DFT results

When a-SiO2 (low density) containing one interstitial In atom (EF = E_CBM − Eg/2) is calculated with HSE06 on r2SCAN geometries (remark: not checked against measurements; the glass is a bond-switching model), the q of the most stable charge state is 1 e. When an isolated slab with 6 metal-atom layers built from bulk P21/c HfO2 in the (-111) orientation (clean surface) is calculated with r2SCAN+rVV10 (remark: not checked against measurements), the mean nearest-neighbor cation–anion distance in cation layer 1 from the surface (two-face average) is 2.106 Å, the mean nearest-neighbor cation–anion distance in cation layer 2 from the surface (two-face average) is 2.125 Å and the mean nearest-neighbor cation–anion distance in cation layer 3 from the surface (two-face average) is 2.124 Å. When antipolar orthorhombic (Pbca) HfO2 with Al on 6.25% of the cation sites, Si on 3.12% of the cation sites and compensating vacancies on 1.56% of the O sites (stress-free, one quasi-random Hf29Al2SiO63 cell) is calculated with HSE06 on r2SCAN+rVV10 geometries (remark: not checked against measurements), the top of the occupied states relative to that of the polar Pca2_1 phase, anion-aligned is 0.12 eV and the CBM position referenced to the CBM of the polar Pca21 phase, using anion alignment is 0.29 eV. When the fcc Cu(111) / 4 atomic planes of hcp Ti(0001) / hcp Ru(0001) junction (listed from the bottom up, matched at 19:13:16 surface cells, strained by up to 2.4%, each crystal's close-packed rows turned from the last one's by 10° then 14°) is calculated with LAK + Landauer transport (remark: the same calculation in r2SCAN missed its lab check on sharp joins of pure metals; an idealized interface), the Sharvin-corrected specific resistance is 4.60 fΩ m², the mean probability of electron backscattering into the lower Cu for incidence from that side is 83.3 %, the average electron reflection coefficient, incident from the top Ru is 88.7 % and the area-normalized Landauer conductance is 0.1872 ×10¹⁵ S/m².